Q: What does r²SCAN give for FePb2 (Fmmm, orthorhombic)?
A: The magnetic moment is 0.00 μ_B/atom.

Task: estimate the r²SCAN result for MoInO4 (I41md).
Answer: magnetic moment 0.17 μ_B/atom

Q: What does PBEsol+SOC give for MnAu2 (Immm, orthorhombic) (fixed MnPt2 cell)?
A: The magnetic moment is 1.29 μ_B/atom.
As measured, unstrained MnAu2 (I4/mmm) has a saturation moment per atom of 1.16 μB (in a saturating field, field-induced ferromagnetic state, above 20 kOe).

Q: What does vdW-DF-cx give for Mn3Si (Fm-3m, cubic) (-3.6% [001] uniaxial strain)?
A: The magnetic moment is 0.33 μ_B/atom.

Task: estimate the r2SCAN+rVV10 result for Heusler Ru2MnGa (Fm-3m, cubic) (remark: not the ground state).
Answer: magnetic moment 0.55 μ_B/atom

Q: What does r2SCAN+rVV10 give for BaCrF6 (R-3m, rhombohedral) (under biaxial strain of -1% in the (0001) plane)?
A: The magnetic moment is 0.25 μ_B/atom.

Q: What does HSE give for NaRhF6 (R-3, rhombohedral)?
A: The magnetic moment is 0.25 μ_B/atom.

Task: estimate the LDA result for Rb2VF4 (I4/mmm).
Answer: magnetic moment 0.00 μ_B/atom

Task: estimate the LDA result for MnIr2Al (Fm-3m, cubic) (fixed MnCo2Al cell).
Answer: magnetic moment 0.97 μ_B/atom

Q: What does GGA-PBEsol give for La3MnN (P4/mmm, tetragonal) (remark: doubtful)?
A: The magnetic moment is 0.51 μ_B/atom.

Q: What does HSE06+D3(BJ) give for ZrNb2ReS8 (P3m1) (+1.6% biaxial strain in the (0001) plane)?
A: The magnetic moment is 0.13 μ_B/atom.

Q: What does PBEsol+SOC give for MnVSe4 (P2/m, monoclinic)?
A: The magnetic moment is 0.68 μ_B/atom.

Q: What does PBEsol+SOC give for WNbFe (Imma)?
A: The magnetic moment is 0.40 μ_B/atom.

Q: What does HSE give for Nb5Fe (P4/mmm, tetragonal) (under biaxial strain of +0.8% in the (001) plane)?
A: The magnetic moment is 0.08 μ_B/atom.

Q: What does vdW-DF-C09 give for CaMnF6 (R-3m, rhombohedral) (fixed SrMnF6 cell)?
A: The magnetic moment is 0.38 μ_B/atom.

Task: estimate the PBEsol+SOC result for MnNi7 (Fm-3m) (-2.25% biaxial strain in the (001) plane).
Answer: magnetic moment 0.95 μ_B/atom

Q: What does MS-B86bl give for Mn4CP (I422, tetragonal)?
A: The magnetic moment is 1.47 μ_B/atom.

Task: estimate the AM05 result for Sn2V2CGe3 (Pmm2) (on the lattice of Sn2Si2CGe3).
Answer: magnetic moment 0.12 μ_B/atom

Q: What does PBEsol+SOC give for CrPb4 (Im-3m, cubic) (remark: not the ground state)?
A: The magnetic moment is 0.65 μ_B/atom.

Task: estimate the GGA-PBEsol result for Ba4ZnCuO6 (C2/m, monoclinic).
Answer: magnetic moment 0.08 μ_B/atom

Q: What does HSE give for FeRh2In (P4/mmm, tetragonal)?
A: The magnetic moment is 1.28 μ_B/atom.

Task: estimate the vdW-DF-cx result for HfFe2Pd9 (P-3m1, trigonal) (remark: not the ground state).
Answer: magnetic moment 0.71 μ_B/atom

Task: estimate the r²SCAN result for W3Fe5 (P4/mmm, tetragonal) (under 4.5 GPa).
Answer: magnetic moment 1.29 μ_B/atom

Task: estimate the LDA result for YCrF6 (Fm-3m, cubic) (fixed YTiF6 cell).
Answer: magnetic moment 0.38 μ_B/atom